At the rev-vdW-DF2 level, a nanosheet of monoclinic PbSnBr₄ (C2/m) (2 layers) shows an ionization energy of 6.65 eV.
At the r2SCAN+SOC level, a (110) thin film of gallium(III) phosphide (about 10 Å thick, with Sb for the outermost P) shows an E_vac − E_CBM of 4.10 eV.
According to PBEsol, the (111) surface plane of elemental silicon (12.6 Å film, hydrogen-capped) has an E_vac − E_CBM of 3.84 eV.
At the PET-OMAD-S (machine-learned potential) level, tetragonal Cs₂PbSnBrCl₅ (P4/mmm) shows a bulk modulus K of 24 GPa.
At the HSE06@PBE level, the (010) surface plane of orthorhombic In₂AlN₃ (Imm2) (5.1 Å film) shows a calculated VBM–CBM gap of 1.23 eV.
According to LDA, tetragonal YTiGe (P4/nmm) has a calculated VBM–CBM gap of 0.00 eV.
At the PBEsol level, Li5In4 (P-3m1) shows a cell length a of 4.712 Å and a c-axis lattice parameter of 8.774 Å.
At the PBEsol level, the (010) surface plane of alumotantite (aluminium tantalate) (16.9 Å film) shows an average distance from each atom to its closest neighbor of 1.854 Å, a film thickness measured between the outermost atomic centers of 15.71 Å and a closest atom–atom distance of 1.770 Å.
According to PET-OMAD-S (machine-learned potential), Cu6Br5Cl (P31m) has a ΔEf of -0.32 eV atom⁻¹.
At the r2SCAN level, the (100) surface plane of tetragonal zirconium oxide (10.8 Å film) (remark: doubtful: the cells may differ in a second way, such as a distortion that only some of them made, so their differences needn't come from the stated change) shows an ionization energy of 6.09 eV.
According to r2SCAN+rVV10, the (110) surface plane of zinc blende aluminium phosphide (5.8 Å film) has an ionization energy of 5.78 eV.
At the SevenNet-0 (machine-learned potential) level, a neutral hafnium interstitial in t-hafnium dioxide (under +2.25% of biaxial strain in the (001) plane, 24-atom cell, Hf-rich) shows a formation enthalpy of 5.11 eV.